optB88-vdW//rev-vdW-DF2 predicts that the reaction Mo(NH2)(Cp)* → Mo(Cp)* + NH2* on Mo/N-terminated β-Mo2N(001) (remark: the same calculation in rev-vdW-DF2 missed its lab check) has an Ea from the adsorbed reactant of 0.96 eV.
RPBE//rev-vdW-DF2 gives the surface reaction AlH3Cl_ads → AlH3_ads + Cl_ads on CoAl(110), Al/Co termination an Ea from the adsorbed reactant of 0.20 eV.
optB88-vdW//rev-vdW-DF2 predicts that the reaction N2H4* → NH2NH* + H* on Mo(110) precovered with 2.7 CH2CHCH2 per nm² (1.12 nm² cell) (remark: the same calculation in rev-vdW-DF2 missed its lab check on clean surfaces' barriers) has an Ea from the adsorbed reactant of 0.58 eV, a transition-state energy relative to the separately adsorbed products of 2.00 eV and a ΔEa,app (covered − clean), with gas-phase reference states of 0.53 eV.
RPBE//rev-vdW-DF2 gives SiF2N(CH3)2(a) → SiFN(CH3)2(a) + F(a) on the Si-terminated (111) face of CoSi2 an Ea from the adsorbed reactant of 0.92 eV.
optB88-vdW//rev-vdW-DF2 predicts that CN(ads) → C(ads) + N(ads) on Co(0001) (remark: the same calculation in rev-vdW-DF2 missed its lab check) has an Ea from the adsorbed reactant of 1.89 eV.
RPBE//rev-vdW-DF2 gives the reaction cyclo[CH2CH2CH2CHCHCH]* → chd* + H* on Si-terminated Mo5Si3(110) (chd: 1,3-cyclohexadiene) an Ea from the adsorbed reactant of 0.72 eV.
rev-vdW-DF2 gives the elementary step SiH3OCH(CH2N(CH3)2)(CH3)* → SiH3* + dmap* over Si-terminated NiSi2(111) (dmap: 1-dimethylamino-2-propoxide) (remark: this method missed its lab check; it probably has a faster way to split) an Ea from the adsorbed reactant of 0.48 eV and an Ea,app (from the gas-phase reactant) of -0.42 eV.
optB88-vdW//rev-vdW-DF2 gives the reaction CH* → C* + H* on Si-terminated ZrSi2(021) (axes c < a < b) (remark: the same calculation in rev-vdW-DF2 missed its lab check) an Ea from the adsorbed reactant of 1.60 eV.